SOGGA gives Zn<sub>2</sub>CdMgTeSe<sub>3</sub> (Pm, monoclinic) (remark: doubtful: it includes the strain energy of another functional's geometry) an energy relative to the composition-weighted average of MgCdZn<sub>2</sub>Te<sub>4</sub> and MgCdZn<sub>2</sub>Se<sub>4</sub> in their R3m forms of 33.97 meV/atom.